Formula, Symmetry, Functional, Result
manganese selenophosphate, "R-3, No. 148", r2SCAN+rVV10, ⟨V_Bader⟩(Mn) 12.6 Å3; ⟨V_Bader⟩(P) 14.8 Å3; ⟨V_Bader⟩(Se) 29.8 Å3
C₁₀H₁₀Cl₄I₂N₂O₂U, "C2/m, No. 12", r2SCAN+rVV10, ⟨V_Bader⟩(Cl) 31.7 Å3
TaNb3Ru2, Cmmm, r2SCAN, ⟨V_Bader⟩(Ta) 16.9 Å3; ⟨V_Bader⟩(Nb) 14.4 Å3; ⟨V_Bader⟩(Ru) 19.2 Å3
BaPd₂SnSb (barium palladium tin antimonide), "P2₁/m, No. 11", r2SCAN, ⟨V_Bader⟩(Ba) 25.9 Å3; ⟨V_Bader⟩(Pd) 22.7 Å3; ⟨V_Bader⟩(Sn) 24.2 Å3; ⟨V_Bader⟩(Sb) 26.3 Å3
Y3SBr7, P3m1, r2SCAN+rVV10, ⟨V_Bader⟩(Y) 14.7 Å3; ⟨V_Bader⟩(S) 35.1 Å3; ⟨V_Bader⟩(Br) 39.2 Å3
MgCr₂B₆ (magnesium chromium boride), "Immm, No. 71", r2SCAN, ⟨V_Bader⟩(Mg) 5.9 Å3; ⟨V_Bader⟩(Cr) 9.0 Å3; ⟨V_Bader⟩(B) 9.4 Å3
C₁₀H₁₂CuN₄O₆, "P-1, No. 2", r2SCAN+rVV10, ⟨V_Bader⟩(Cu) 10.1 Å3; ⟨V_Bader⟩(C) 8.1 Å3; ⟨V_Bader⟩(O) 16.5 Å3; ⟨V_Bader⟩(N) 13.4 Å3; ⟨V_Bader⟩(H) 3.9 Å3
TlLa₇Cl₁₂ (thallium lanthanum chloride), "R-3, No. 148", r2SCAN+rVV10, ⟨V_Bader⟩(La) 23.9 Å3; ⟨V_Bader⟩(Tl) 38.9 Å3; ⟨V_Bader⟩(Cl) 33.2 Å3
Sr₆CaSn(BO₃)₆, "R-3, No. 148", r2SCAN, ⟨V_Bader⟩(Sr) 16.5 Å3; ⟨V_Bader⟩(Ca) 11.7 Å3; ⟨V_Bader⟩(Sn) 9.7 Å3; ⟨V_Bader⟩(B) 1.5 Å3; ⟨V_Bader⟩(O) 15.1 Å3
Na3MnNp2Te6, C2/m, r2SCAN+rVV10, ⟨V_Bader⟩(Na) 10.1 Å3; ⟨V_Bader⟩(Mn) 14.7 Å3; ⟨V_Bader⟩(Np) 23.0 Å3; ⟨V_Bader⟩(Te) 46.3 Å3
PtAg₃ intermetallic, "C2/m, No. 12", r2SCAN, ⟨V_Bader⟩(Pt) 18.9 Å3; ⟨V_Bader⟩(Ag) 15.9 Å3
Fr2LiLaI6, Fm-3m, r2SCAN+rVV10, ⟨V_Bader⟩(Fr) 48.1 Å3; ⟨V_Bader⟩(Li) 4.1 Å3; ⟨V_Bader⟩(La) 22.4 Å3; ⟨V_Bader⟩(I) 53.5 Å3
Ba5Pt2, C2/c, r2SCAN, ⟨V_Bader⟩(Ba) 39.4 Å3; ⟨V_Bader⟩(Pt) 45.7 Å3
AgInZrTe3, P21/m, r2SCAN+rVV10, ⟨V_Bader⟩(Ag) 20.2 Å3; ⟨V_Bader⟩(In) 27.7 Å3; ⟨V_Bader⟩(Zr) 15.3 Å3; ⟨V_Bader⟩(Te) 37.2 Å3
Hf3RhZn2, P4/mmm, r2SCAN, ⟨V_Bader⟩(Hf) 15.4 Å3; ⟨V_Bader⟩(Rh) 21.9 Å3; ⟨V_Bader⟩(Zn) 18.5 Å3
Ca5Nb4O15, P-3m1, r2SCAN, ⟨V_Bader⟩(Ca) 12.7 Å3; ⟨V_Bader⟩(Nb) 8.8 Å3; ⟨V_Bader⟩(O) 13.7 Å3
half-Heusler TaRuSb, -, r2SCAN, ⟨V_Bader⟩(Ta) 15.8 Å3; ⟨V_Bader⟩(Ru) 20.1 Å3; ⟨V_Bader⟩(Sb) 22.4 Å3
CrMn2Ru3, C2/c, r2SCAN, ⟨V_Bader⟩(Cr) 10.5 Å3; ⟨V_Bader⟩(Mn) 10.8 Å3; ⟨V_Bader⟩(Ru) 16.2 Å3
ThAu2Al2, P4/nmm, r2SCAN, ⟨V_Bader⟩(Th) 23.4 Å3; ⟨V_Bader⟩(Au) 30.4 Å3; ⟨V_Bader⟩(Al) 8.2 Å3
La₂MgZrO (lanthanum magnesium zirconium oxide), "P4/mmm, No. 123", r2SCAN, ⟨V_Bader⟩(La) 28.4 Å3; ⟨V_Bader⟩(Mg) 21.3 Å3; ⟨V_Bader⟩(Zr) 31.9 Å3; ⟨V_Bader⟩(O) 12.3 Å3
Bi₂MgZrO₆ (bismuth magnesium zirconium oxide), "R3, No. 146", r2SCAN, ⟨V_Bader⟩(Bi) 18.8 Å3; ⟨V_Bader⟩(Mg) 4.8 Å3; ⟨V_Bader⟩(Zr) 10.2 Å3; ⟨V_Bader⟩(O) 14.1 Å3
C₇H₁₀FO₇PS, "P-1, No. 2", r2SCAN+rVV10, ⟨V_Bader⟩(C) 10.4 Å3; ⟨V_Bader⟩(H) 3.6 Å3; ⟨V_Bader⟩(P) 3.5 Å3; ⟨V_Bader⟩(O) 17.3 Å3; ⟨V_Bader⟩(S) 5.2 Å3; ⟨V_Bader⟩(F) 15.4 Å3
BaPd₂AsP, "I4/mmm, No. 139", r2SCAN, ⟨V_Bader⟩(Ba) 24.1 Å3; ⟨V_Bader⟩(Pd) 19.4 Å3; ⟨V_Bader⟩(As) 21.6 Å3; ⟨V_Bader⟩(P) 18.2 Å3
C1b MnAuSb, -, r2SCAN, ⟨V_Bader⟩(Mn) 12.1 Å3; ⟨V_Bader⟩(Au) 25.0 Å3; ⟨V_Bader⟩(Sb) 26.5 Å3
Ba₂InGaN (barium indium gallium nitride), "P2₁/m, No. 11", r2SCAN+rVV10, ⟨V_Bader⟩(Ba) 29.7 Å3; ⟨V_Bader⟩(In) 43.4 Å3; ⟨V_Bader⟩(Ga) 24.9 Å3; ⟨V_Bader⟩(N) 19.0 Å3
SrCu₁₁ intermetallic, "I4₁/amd, No. 141", r2SCAN, ⟨V_Bader⟩(Sr) 17.0 Å3; ⟨V_Bader⟩(Cu) 13.4 Å3
Ta2RuPd, P4/mmm, r2SCAN, ⟨V_Bader⟩(Ta) 14.3 Å3; ⟨V_Bader⟩(Ru) 17.1 Å3; ⟨V_Bader⟩(Pd) 18.4 Å3
Ag₃Sn₂Ge₃P₆, "I-43m, No. 217", r2SCAN, ⟨V_Bader⟩(Ag) 19.4 Å3; ⟨V_Bader⟩(Sn) 23.0 Å3; ⟨V_Bader⟩(Ge) 16.3 Å3; ⟨V_Bader⟩(P) 23.3 Å3
Ti₃Zn₇ intermetallic, "C2/m, No. 12", r2SCAN, ⟨V_Bader⟩(Ti) 11.6 Å3; ⟨V_Bader⟩(Zn) 16.0 Å3
Sr₂Ru₃O₁₀ (strontium ruthenium oxide), "P-1, No. 2", r2SCAN, ⟨V_Bader⟩(Sr) 16.5 Å3; ⟨V_Bader⟩(Ru) 9.5 Å3; ⟨V_Bader⟩(O) 12.3 Å3
YIrH₅ (yttrium iridium hydride), "Immm, No. 71", r2SCAN, ⟨V_Bader⟩(Y) 13.8 Å3; ⟨V_Bader⟩(Ir) 19.3 Å3; ⟨V_Bader⟩(H) 5.6 Å3
NbW₄Mo₃ intermetallic, "Pmmm, No. 47", r2SCAN, ⟨V_Bader⟩(Nb) 13.7 Å3; ⟨V_Bader⟩(W) 17.2 Å3; ⟨V_Bader⟩(Mo) 15.2 Å3